Simulation summary

1. the hcp Os(0001) / fcc Cu(111) junction, listed from the bottom up, matched at 13:16 surface cells, strained by up to 1.2%, each crystal's close-packed rows turned from the last one's by 14°: LAK + Landauer transport (remark: the same calculation in r2SCAN missed its lab check; an idealized interface) AR 1.51 fΩ m², R̄ (incident from bottom Os) 69.0 %, average reflection probability R for electrons incident from the upper Cu side 61.2 %, Landauer conductance divided by cross-sectional area 0.4315 ×10¹⁵ S/m²
2. Σ7 (321)[-111] symmetric tilt grain boundary in CsCl-type RhAl: PBEsol + Landauer transport (remark: the same calculation in r2SCAN missed its lab check on pure metals' clean boundaries) AR 3.09 fΩ m², mean electron reflection probability 57.2 %, Landauer conductance divided by cross-sectional area 0.1854 ×10¹⁵ S/m²
3. asymmetric 77° intergranular boundary (9 -5 -4 -3)/(-3 8 -5 -7) in Ru (hcp): PBEsol + Landauer transport (remark: the same calculation in r2SCAN missed its lab check) AR 0.706 fΩ m², average probability that an electron coming from the (9 -5 -4 -3) grain is reflected 51.0 %, average probability that an electron coming from the (-3 8 -5 -7) grain is reflected 54.6 %, Landauer conductance divided by cross-sectional area 0.7479 ×10¹⁵ S/m²
4. Σ41 (540)[001] symmetric tilt grain boundary in fcc Al: LAK + Landauer transport (remark: the same calculation in r2SCAN missed its lab check) AR 0.304 fΩ m², mean electron reflection probability 29.0 %, Landauer conductance divided by cross-sectional area 0.9520 ×10¹⁵ S/m²
5. 7.9 O atoms/nm² at the interface between CsCl-type IrAl(110) and CsCl-type IrAl(110), listed from the bottom up, close-packed rows parallel: LAK + Landauer transport (remark: the same calculation in r2SCAN missed its lab check on sharp joins of pure metals; an idealized interface; a lower structure may exist) AR 12.7 fΩ m², mean electron reflection probability 78.2 %, Landauer conductance divided by cross-sectional area 0.06160 ×10¹⁵ S/m²
6. the bcc W(110) / one sheet of graphene / fcc Cu(111) junction, listed from the bottom up, matched at 7:9:9 surface cells, strained by up to 2.6%, each crystal's close-packed rows turned from the last one's by 6° then 0°, taking the sheet's zigzag rows: LAK + Landauer transport (remark: the same calculation in r2SCAN missed its lab check on sharp joins of pure metals; an idealized interface) AR 8.18 fΩ m², R̄ (incident from bottom W) 85.3 %, average reflection probability R for electrons incident from the upper Cu side 90.5 %, Landauer conductance divided by cross-sectional area 0.1075 ×10¹⁵ S/m²
7. the hcp Ru(0001) / L12 Al3Li(111) junction, listed from the bottom up, matched at 4:1 surface cells, strained by up to 2.3%, close-packed rows parallel: PBEsol + Landauer transport (remark: the same calculation in r2SCAN missed its lab check on sharp joins of pure metals; an idealized interface) AR 1.34 fΩ m², R̄ (incident from bottom Ru) 72.2 %, mean electron reflection probability for incidence from the upper Al$_3$Li 51.6 %, Landauer conductance divided by cross-sectional area 0.4621 ×10¹⁵ S/m²
8. Al-rich antiphase boundary on (1 1 1) with displacement vector 1/2[1 0 0] in fluorite AuAl2: r2SCAN + Landauer transport (remark: this method missed its lab check on pure metals' clean boundaries) AR 0.615 fΩ m², mean electron reflection probability 31.7 %, Landauer conductance divided by cross-sectional area 0.5158 ×10¹⁵ S/m²
9. (21-33) twin boundary in WC-type WC: LAK + Landauer transport (remark: the same calculation in r2SCAN missed its lab check on pure metals' clean boundaries) AR 6.17 fΩ m², mean electron reflection probability 56.5 %, Landauer conductance divided by cross-sectional area 0.09144 ×10¹⁵ S/m²
10. fcc rhodium (111) junction containing 3.6 oxygen atoms per square nanometre at the interface, listed from the bottom up, close-packed rows parallel, the two leads aligned: LDA + Landauer transport (remark: the same calculation in r2SCAN missed its lab check on sharp joins of pure metals; an idealized interface; its magnetic state is unsure) AR 0.179 fΩ m², mean electron reflection probability 28.0 %, Landauer conductance divided by cross-sectional area 1.562 ×10¹⁵ S/m²
11. O-decorated interface (3.3 O/nm²) between two Si-terminated fluorite CoSi$_2$(111) crystals, listed from the bottom up, close-packed rows parallel, the two leads aligned: LAK + Landauer transport (remark: the same calculation in r2SCAN missed its lab check on sharp joins of pure metals; an idealized interface; may not be converged; a lower structure may exist) AR 1.67 fΩ m², mean electron reflection probability 57.8 %, Landauer conductance divided by cross-sectional area 0.3466 ×10¹⁵ S/m²
12. asymmetric 41.0° grain boundary (1 -11 7)/(3 -3 1) (Σ57) in bcc Mo: PBEsol + Landauer transport (remark: the same calculation in r2SCAN missed its lab check; a form of nearly equal energy has another resistance) AR 0.957 fΩ m², average probability that an electron coming from the (1 -11 7) grain is reflected 54.3 %, average probability that an electron coming from the (3 -3 1) grain is reflected 53.9 %, Landauer conductance divided by cross-sectional area 0.5650 ×10¹⁵ S/m²
13. Σ5 (790)/(11 -3 0)[001] asymmetric tilt grain boundary in bcc W: PBEsol + Landauer transport (remark: the same calculation in r2SCAN missed its lab check) AR 1.42 fΩ m², average probability that an electron coming from the (790) grain is reflected 55.4 %, average probability that an electron coming from the (11 -3 0) grain is reflected 58.0 %, Landauer conductance divided by cross-sectional area 0.4002 ×10¹⁵ S/m²
14. the Σ59 (7-13)[11-2] symmetric tilt grain boundary in rock-salt HfN: LAK + Landauer transport (remark: the same calculation in r2SCAN missed its lab check on pure metals' clean boundaries) AR 1.87 fΩ m², mean electron reflection probability 67.6 %, Landauer conductance divided by cross-sectional area 0.3613 ×10¹⁵ S/m²
15. bcc Mo(110) / Pnma Ru2Si(010) junction, listed from the bottom up, matched at 11:2 surface cells, strained by up to 0.4%, each crystal's close-packed rows turned from the last one's by 6°: r2SCAN + Landauer transport (remark: this method missed its lab check on sharp joins of pure metals; an idealized interface; may not be converged; it has moments that may be an artifact) AR 1.46 fΩ m², R̄ (incident from bottom Mo) 66.0 %, mean electron reflection probability for incidence from the upper Ru$_2$Si 48.0 %, Landauer conductance divided by cross-sectional area 0.3914 ×10¹⁵ S/m²
16. bcc Mo(110) / about 7 Å of melt-quenched MoO2 / fcc Cu(111) junction, the lowest in energy of 3 small samples, listed from the bottom up, matched at 11:14 surface cells, strained by up to 1.7%, each crystal's close-packed rows turned from the last one's by 4°: PBEsol + Landauer transport (remark: the same calculation in r2SCAN missed its lab check on sharp joins of pure metals; a learned potential made the glass; the film has reacted with the leads) AR 4.99 fΩ m², R̄ (incident from bottom Mo) 85.7 %, average reflection probability R for electrons incident from the upper Cu side 84.7 %, Landauer conductance divided by cross-sectional area 0.1707 ×10¹⁵ S/m²
17. the Σ17 (223)[1-10] symmetric tilt grain boundary in fcc Ag: LAK + Landauer transport (remark: the same calculation in r2SCAN missed its lab check; a lower structure may exist) AR 0.154 fΩ m², mean electron reflection probability 11.7 %, Landauer conductance divided by cross-sectional area 0.7651 ×10¹⁵ S/m²
18. the extrinsic stacking fault on (1 1 1) with displacement vector 1/6[1 1 -2] on each of two planes in fcc Cu: PBEsol + Landauer transport (remark: the same calculation in r2SCAN missed its lab check) AR 0.0359 fΩ m², mean electron reflection probability 3.85 %, Landauer conductance divided by cross-sectional area 1.073 ×10¹⁵ S/m²
19. bcc Mo(110)/melt-quenched W$_2$C/bcc Mo(110) junction with a W$_2$C thickness of about 10 Å, the lowest in energy of 3 small samples, listed from the bottom up, close-packed rows parallel: PBEsol + Landauer transport (remark: the same calculation in r2SCAN missed its lab check on sharp joins of pure metals; a learned potential made the glass; the film has reacted with the leads) AR 2.44 fΩ m², mean electron reflection probability 74.5 %, Landauer conductance divided by cross-sectional area 0.3052 ×10¹⁵ S/m²
20. Σ59 (553)[1-10] symmetric tilt grain boundary in fluorite NiSi2: r2SCAN + Landauer transport (remark: this method missed its lab check on pure metals' clean boundaries) AR 3.49 fΩ m², mean electron reflection probability 66.4 %, Landauer conductance divided by cross-sectional area 0.1904 ×10¹⁵ S/m²
21. asymmetric 51.7° grain boundary (6 -8 5)/(2 0 -1) (Σ25) in CsCl-type RuAl: r2SCAN + Landauer transport (remark: this method missed its lab check on pure metals' clean boundaries; a form of nearly equal energy has another resistance) AR 1.43 fΩ m², average probability that an electron coming from the (6 -8 5) grain is reflected 66.5 %, average probability that an electron coming from the (2 0 -1) grain is reflected 65.4 %, Landauer conductance divided by cross-sectional area 0.4624 ×10¹⁵ S/m²
22. (305)[010] symmetric tilt grain boundary in C11b MoSi$_2$: r2SCAN + Landauer transport (remark: this method missed its lab check on pure metals' clean boundaries; a lower structure may exist; sensitive to the cell, as the crystal has few channels; may not be converged) AR 12.3 fΩ m², mean electron reflection probability 62.3 %, Landauer conductance divided by cross-sectional area 0.05048 ×10¹⁵ S/m²
23. fcc iridium (001) junction containing 6.8 fluorine atoms per square nanometre at the interface, listed from the bottom up, close-packed rows parallel: LAK + Landauer transport (remark: the same calculation in r2SCAN missed its lab check on sharp joins of pure metals; an idealized interface; a lower structure may exist) AR 0.628 fΩ m², mean electron reflection probability 55.4 %, Landauer conductance divided by cross-sectional area 0.8833 ×10¹⁵ S/m²
24. fault into which the 1/2[1 -1 1] APB on (1 1 0) relaxes in CsCl-type OsAl (final fault vector about [0.65 -0.65 0.5]): PBEsol+SOC + Landauer transport (remark: the same calculation in r2SCAN missed its lab check on pure metals' clean boundaries; it slid to another displacement vector as it relaxed) AR 1.60 fΩ m², mean electron reflection probability 66.5 %, Landauer conductance divided by cross-sectional area 0.4155 ×10¹⁵ S/m²
25. asymmetric 54.0° grain boundary (-2 -11 8)/(-4 -1 2) (Σ63) in CsCl-type NiAl: PBEsol + Landauer transport (remark: the same calculation in r2SCAN missed its lab check on pure metals' clean boundaries; may depend on the cell's size; may not be converged) AR 0.622 fΩ m², average probability that an electron coming from the (-2 -11 8) grain is reflected 39.4 %, average probability that an electron coming from the (-4 -1 2) grain is reflected 38.7 %, Landauer conductance divided by cross-sectional area 0.6281 ×10¹⁵ S/m²
26. 88° asymmetrical (-3 -4 1)/(1 2 -1) grain boundary of TiSi (FeB structure): r2SCAN + Landauer transport (remark: this method missed its lab check on pure metals' clean boundaries; a form of nearly equal energy has another resistance; may not be converged) AR 5.95 fΩ m², mean electron reflection probability 59.2 %, Landauer conductance divided by cross-sectional area 0.09951 ×10¹⁵ S/m²
27. the (123) twin boundary in C54 TiSi2, with a the shortest axis and c the longest: LAK + Landauer transport (remark: the same calculation in r2SCAN missed its lab check on pure metals' clean boundaries; a lower structure may exist) AR 2.04 fΩ m², mean electron reflection probability 55.9 %, Landauer conductance divided by cross-sectional area 0.2738 ×10¹⁵ S/m²
28. N-terminated rock-salt TaN(111) / CsCl-type NiAl(110) junction, listed from the bottom up, matched at 11:8 surface cells, strained by up to 1.8%, each crystal's close-packed rows turned from the last one's by 8°: r2SCAN + Landauer transport (remark: this method missed its lab check on sharp joins of pure metals; an idealized interface) AR 4.03 fΩ m², ⟨R⟩ for electrons incident from the bottom TaN 87.6 %, mean electron reflection probability for incidence from the upper NiAl 79.8 %, Landauer conductance divided by cross-sectional area 0.2079 ×10¹⁵ S/m²
29. bcc Nb/fcc Rh heterointerface with Nb(110) ∥ Rh(111) as the contact planes, listed from the bottom up, matched at 9:11 surface cells, strained by up to 0.3%, each crystal's close-packed rows turned from the last one's by 5°: PBEsol + Landauer transport (remark: the same calculation in r2SCAN missed its lab check; an idealized interface) AR 0.729 fΩ m², R̄ (incident from bottom Nb) 56.5 %, average reflection probability R for electrons incident from the upper Rh side 62.7 %, Landauer conductance divided by cross-sectional area 0.8178 ×10¹⁵ S/m²
30. fcc Cu(111) / Zr-terminated CuAl2-type Zr2Si(110) junction, listed from the bottom up, matched at 13:3 surface cells, strained by up to 1.4%, each crystal's close-packed rows turned from the last one's by 11°: r2SCAN + Landauer transport (remark: this method missed its lab check on sharp joins of pure metals; an idealized interface) AR 3.86 fΩ m², R̄ (incident from bottom Cu) 85.0 %, mean electron reflection probability for incidence from the upper Zr$_2$Si 43.8 %, Landauer conductance divided by cross-sectional area 0.1669 ×10¹⁵ S/m²
31. Σ3 (111) twin boundary in B20 CoSi: r2SCAN + Landauer transport (remark: this method missed its lab check on pure metals' clean boundaries; sensitive to the cell, as the crystal has few channels; may not be converged) AR 97.4 fΩ m², mean electron reflection probability 86.8 %, Landauer conductance divided by cross-sectional area 0.008913 ×10¹⁵ S/m²
32. Si-terminated fluorite CoSi2(111) / CsCl-type IrAl(110) junction, listed from the bottom up, strained by up to 2.3%, each crystal's close-packed rows turned from the last one's by 9°: LAK + Landauer transport (remark: the same calculation in r2SCAN missed its lab check on sharp joins of pure metals; an idealized interface) AR 6.63 fΩ m², ⟨R⟩ for electrons incident from the bottom CoSi$_2$ 86.2 %, mean electron reflection probability for incidence from the upper IrAl 61.4 %, Landauer conductance divided by cross-sectional area 0.1112 ×10¹⁵ S/m²